{"formula": "low-density a-InGaZnO4 (ρ = 5.24 g/cm³)", "case": "O atom (bonded to 1 In, 1 Ga and 1 Zn at 1.86 to 2.21 Å), non-defective cell, melt-quench realization 5", "xc": "LAK on r2SCAN geometries", "remark": "such values missed their lab check; a learned potential made the glass", "nuclear quadrupole coupling constant C_Q of ¹⁷O [MHz]": 4.92}
{"formula": "amorphous phase of In-Ga-Zn-O with 2:2:1 cation stoichiometry", "case": "O atom (bonded to 1 In, 1 Ga and 1 Zn at 1.85 to 2.02 Å), non-defective cell, melt-quench realization 1", "xc": "r2SCAN with semicore states", "remark": "such values missed their lab check; a learned potential made the glass", "nuclear quadrupole coupling constant C_Q of ¹⁷O [MHz]": 5.80}
{"formula": "amorphous phase of In-Ga-Zn-O with 3:1:2 cation stoichiometry", "case": "O atom (bonded to 1 In and 3 Zn; 3.95 Å from the defect) at an O vacancy (charge 0; the missing O was bonded to 1 In, 1 Ga and 2 Zn; nearest metals Ga at 1.8 Å, Zn at 1.9 Å, Zn at 2.4 Å, In at 2.5 Å and In at 3.4 Å)", "xc": "HSE06 on r2SCAN geometries", "remark": "such values missed their lab check; a learned potential made the glass", "nuclear quadrupole coupling constant C_Q of ¹⁷O [MHz]": 2.37}
{"formula": "amorphous In-Ga-Zn oxide (In:Ga:Zn = 2:1:2)", "case": "O atom (bonded to 2 In and 1 Zn; 3.80 Å from the defect) at interstitial H (charge -1; as a hydroxyl; nearest metals In at 2.6 Å, Zn at 2.7 Å, In at 2.7 Å, In at 2.7 Å and In at 2.8 Å)", "xc": "LAK on r2SCAN geometries", "remark": "such values missed their lab check; a learned potential made the glass; it may ionize in a larger cell; metals trap two of the electrons, and in HSE06 such forms are almost never as stable as charge +1; includes a lasting rearrangement of the glass; the sign means little, as η is near 1", "nuclear quadrupole coupling constant C_Q of ¹⁷O [MHz]": -4.26}
{"formula": "amorphous phase of In-Ga-Zn-O with 2:1:1 cation stoichiometry", "case": "O atom (bonded to 2 In, 1 Ga and 1 Zn; 3.36 Å from the defect) at an O vacancy (charge 0; the missing O was bonded to 1 In, 1 Ga and 1 Zn; nearest metals Ga at 1.4 Å, In at 1.8 Å, Zn at 2.0 Å, In at 3.6 Å and In at 3.8 Å)", "xc": "DFT (r2SCAN)", "remark": "such values missed their lab check; a learned potential made the glass", "nuclear quadrupole coupling constant C_Q of ¹⁷O [MHz]": 1.11, "ηQ": 0.79}
{"formula": "amorphous In-Ga-Zn oxide (In:Ga:Zn = 1:3:6)", "case": "O atom (bonded to 2 Ga and 2 Zn; 3.80 Å from the defect) at interstitial H (charge -1; as H on metal; nearest metals Ga at 1.7 Å, Zn at 1.8 Å, Ga at 2.2 Å, Ga at 2.6 Å and In at 3.5 Å)", "xc": "DFT (r2SCAN)", "remark": "such values missed their lab check; a learned potential made the glass; usually not the lowest form at this charge", "nuclear quadrupole coupling constant C_Q of ¹⁷O [MHz]": 3.71, "ηQ": 0.38}
{"formula": "non-crystalline Ga2O3", "case": "O atom (bonded to 3 Ga; 3.09 Å from the defect) (the lower in coupling of 2 such) at an O vacancy (charge +2; the missing O was bonded to 3 Ga; nearest metals Ga at 2.6 Å, Ga at 2.8 Å, Ga at 2.8 Å, Ga at 3.0 Å and Ga at 3.2 Å)", "xc": "LAK on r2SCAN geometries", "remark": "such values missed their lab check; a learned potential made the glass", "nuclear quadrupole coupling constant C_Q of ¹⁷O [MHz]": 6.13}
{"formula": "amorphous In-Ga-Zn oxide (In:Ga:Zn = 4:2:3)", "case": "O atom (bonded to 2 In and 1 Zn at 1.90 to 2.19 Å), defect-free, quenched sample 3", "xc": "DFT (r2SCAN)", "remark": "such values missed their lab check; a learned potential made the glass", "nuclear quadrupole coupling constant C_Q of ¹⁷O [MHz]": 3.96, "ηQ": 0.13}
{"formula": "amorphous phase of In-Ga-Zn-O with 4:1:1 cation stoichiometry", "case": "O atom (bonded to 2 In and 2 Zn; 3.29 Å from the defect) at an O vacancy (charge 0; the missing O was bonded to 3 In; nearest metals In at 1.5 Å, In at 1.9 Å, In at 2.9 Å, In at 3.5 Å and In at 3.7 Å)", "xc": "DFT (r2SCAN)", "remark": "such values missed their lab check; a learned potential made the glass; the structure isn't a minimum in HSE06", "nuclear quadrupole coupling constant C_Q of ¹⁷O [MHz]": 1.33, "ηQ": 0.33}
{"formula": "amorphous In-Ga-Zn oxide (In:Ga:Zn = 1:2:1)", "case": "O atom (bonded to 1 In, 1 Ga and 1 Zn at 1.82 to 2.10 Å), defect-free, quenched sample 3", "xc": "HSE06 on r2SCAN geometries", "remark": "such values missed their lab check; a learned potential made the glass", "nuclear quadrupole coupling constant C_Q of ¹⁷O [MHz]": 4.72}
{"formula": "amorphous In2O3", "case": "O atom (bonded to 4 In; 3.25 Å from the defect) at an O vacancy (charge 0; the missing O was bonded to 3 In; nearest metals In at 1.8 Å, In at 1.8 Å, In at 2.5 Å, In at 3.4 Å and In at 3.7 Å)", "xc": "LAK on r2SCAN geometries", "remark": "such values missed their lab check; a learned potential made the glass", "nuclear quadrupole coupling constant C_Q of ¹⁷O [MHz]": -2.29}
{"formula": "amorphous In-Ga oxide (In:Ga = 1:1)", "case": "O atom (bonded to 1 In and 2 Ga; 1.61 Å from the defect) at interstitial H (charge -1; as a hydroxyl; nearest metals Ga at 2.4 Å, Ga at 2.5 Å, Ga at 2.5 Å, Ga at 2.8 Å and In at 2.9 Å)", "xc": "LAK on r2SCAN geometries", "remark": "such values missed their lab check; a learned potential made the glass; it may ionize in a larger cell; metals trap two of the electrons, and in HSE06 such forms are almost never as stable as charge +1; includes a lasting rearrangement of the glass", "nuclear quadrupole coupling constant C_Q of ¹⁷O [MHz]": 3.80}
{"formula": "amorphous phase of In-Ga-Zn-O with 2:1:3 cation stoichiometry", "case": "O atom (bonded to 2 In and 1 Zn; to 3 In and 1 Zn without the defect; 2.95 Å from the defect) at an O vacancy (charge +2; the missing O was bonded to 1 In and 2 Zn; nearest metals Zn at 2.2 Å, Zn at 2.3 Å, In at 2.4 Å, Zn at 3.1 Å and In at 3.1 Å)", "xc": "LAK on r2SCAN geometries", "remark": "such values missed their lab check; a learned potential made the glass", "nuclear quadrupole coupling constant C_Q of ¹⁷O [MHz]": 5.18}
{"formula": "amorphous In-Zn oxide (In:Zn = 1:2)", "case": "O atom (bonded to 2 In and 2 Zn; 3.92 Å from the defect) at interstitial H (charge -1; as a hydroxyl; nearest metals Zn at 2.3 Å, Zn at 2.4 Å, Zn at 2.5 Å, In at 2.8 Å and Zn at 3.0 Å)", "xc": "LAK on r2SCAN geometries", "remark": "such values missed their lab check; a learned potential made the glass; metals trap two of the electrons, and in HSE06 such forms are almost never as stable as charge +1", "nuclear quadrupole coupling constant C_Q of ¹⁷O [MHz]": 1.73}
{"formula": "amorphous indium zinc oxide with an atomic In:Zn ratio of 1:3", "case": "O atom (bonded to 2 In and 2 Zn; 3.91 Å from the defect) at interstitial H (charge -1; as a hydroxyl; nearest metals Zn at 2.4 Å, Zn at 2.5 Å, Zn at 2.6 Å, Zn at 2.6 Å and Zn at 2.7 Å)", "xc": "HSE06 on r2SCAN geometries", "remark": "such values missed their lab check; a learned potential made the glass; it may ionize in a larger cell; metals trap two of the electrons, and in HSE06 such forms are almost never as stable as charge +1", "nuclear quadrupole coupling constant C_Q of ¹⁷O [MHz]": -1.99}
{"formula": "amorphous indium gallium oxide with an atomic In:Ga ratio of 2:1", "case": "O atom (bonded to 3 In and 1 Ga at 2.11 to 2.23 Å), non-defective cell, melt-quench realization 1", "xc": "r2SCAN with semicore states", "remark": "such values missed their lab check; a learned potential made the glass", "nuclear quadrupole coupling constant C_Q of ¹⁷O [MHz]": 1.62}
{"formula": "amorphous phase of In-Ga-Zn-O with 1:4:1 cation stoichiometry", "case": "O atom (bonded to 3 Ga; 2.30 Å from the defect) at an O vacancy holding one H (charge -1; as H on metal; the missing O was bonded to 1 In and 2 Ga; nearest metals Ga at 1.5 Å, In at 1.6 Å, Ga at 2.3 Å, Ga at 3.3 Å and Zn at 3.6 Å)", "xc": "HSE06 on r2SCAN geometries", "remark": "such values missed their lab check; a learned potential made the glass; metals trap two of the electrons, and in HSE06 such forms are almost never as stable as charge +1", "nuclear quadrupole coupling constant C_Q of ¹⁷O [MHz]": 7.35}
{"formula": "amorphous Ga-Zn oxide (Ga:Zn = 2:1)", "case": "O atom (bonded to 2 Ga and 1 Zn; 2.94 Å from the defect) at an O vacancy holding one H (charge +1; as H on metal; the missing O was bonded to 2 Ga and 1 Zn; nearest metals Ga at 1.8 Å, Zn at 2.0 Å, Ga at 2.5 Å, Zn at 3.1 Å and Ga at 3.3 Å)", "xc": "LAK on r2SCAN geometries", "remark": "such values missed their lab check; a learned potential made the glass", "nuclear quadrupole coupling constant C_Q of ¹⁷O [MHz]": 5.60}
{"formula": "amorphous indium zinc oxide with an atomic In:Zn ratio of 1:1", "case": "O atom (bonded to 3 In and 1 Zn at 2.04 to 2.15 Å), non-defective cell, melt-quench realization 1", "xc": "HSE06 on r2SCAN geometries", "remark": "such values missed their lab check; a learned potential made the glass", "nuclear quadrupole coupling constant C_Q of ¹⁷O [MHz]": 1.14}
{"formula": "amorphous In-Zn oxide (In:Zn = 2:1)", "case": "O atom (bonded to 2 In and 1 Zn; 3.58 Å from the defect) at interstitial H (charge -1; as H on metal; nearest metals In at 1.8 Å, In at 1.9 Å, Zn at 2.9 Å, In at 3.0 Å and Zn at 3.4 Å)", "xc": "DFT (r2SCAN)", "remark": "such values missed their lab check; a learned potential made the glass; usually not the lowest form at this charge", "nuclear quadrupole coupling constant C_Q of ¹⁷O [MHz]": 5.20, "ηQ": 0.61}
{"formula": "amorphous phase of In-Ga-Zn-O with 1:3:2 cation stoichiometry", "case": "O atom (bonded to 1 In, 1 Ga and 1 Zn at 1.82 to 2.11 Å), non-defective cell, melt-quench realization 5", "xc": "r2SCAN with semicore states", "remark": "such values missed their lab check; a learned potential made the glass", "nuclear quadrupole coupling constant C_Q of ¹⁷O [MHz]": 5.22}
{"formula": "amorphous phase of In-Ga-Zn-O with 5:1:3 cation stoichiometry", "case": "O atom (bonded to 4 In; 3.99 Å from the defect) at an O vacancy holding two H (charge 0; as two H on metals; the missing O was bonded to 3 In and 1 Zn; nearest metals In at 1.9 Å, In at 2.5 Å, In at 2.5 Å, Zn at 2.6 Å and In at 3.6 Å)", "xc": "DFT (r2SCAN)", "remark": "such values missed their lab check; a learned potential made the glass; the sign means little, as η is near 1", "nuclear quadrupole coupling constant C_Q of ¹⁷O [MHz]": 3.05, "ηQ": 0.90}
{"formula": "amorphous phase of In-Ga-Zn-O with 10:1:1 cation stoichiometry", "case": "O atom (bonded to 4 In; 3.53 Å from the defect) at an O vacancy (charge 0; the missing O was bonded to 3 In; nearest metals In at 1.7 Å, In at 2.1 Å, In at 2.1 Å, In at 3.1 Å and In at 3.6 Å)", "xc": "DFT (r2SCAN)", "remark": "such values missed their lab check; a learned potential made the glass", "nuclear quadrupole coupling constant C_Q of ¹⁷O [MHz]": 2.85, "ηQ": 0.35}
{"formula": "amorphous phase of In-Ga-Zn-O with 5:1:6 cation stoichiometry", "case": "O atom (bonded to 1 In, 1 Ga and 2 Zn; 3.44 Å from the defect) at an O vacancy (charge 0; the missing O was bonded to 2 In and 2 Zn; nearest metals In at 1.6 Å, Zn at 1.8 Å, Zn at 2.1 Å, In at 2.3 Å and Ga at 3.7 Å)", "xc": "DFT (r2SCAN)", "remark": "such values missed their lab check; a learned potential made the glass", "nuclear quadrupole coupling constant C_Q of ¹⁷O [MHz]": -0.79, "ηQ": 0.81}
{"formula": "amorphous gallium zinc oxide with an atomic Ga:Zn ratio of 1:2", "case": "O atom (of a hydroxyl; neighbours Zn at 1.98 Å (which has 3 O), Zn at 2.05 Å (5 O), Ga at 2.26 Å (4 O); H at 1.033 Å; 1.03 Å from the defect) at interstitial H (charge -1; as a hydroxyl; nearest metals Zn at 2.3 Å, Zn at 2.4 Å, Ga at 2.6 Å, Ga at 2.6 Å and Ga at 2.9 Å)", "xc": "HSE06 on r2SCAN geometries", "remark": "such values missed their lab check; a learned potential made the glass; metals trap two of the electrons, and in HSE06 such forms are almost never as stable as charge +1", "nuclear quadrupole coupling constant C_Q of ¹⁷O [MHz]": 2.99, "ηQ": 0.32}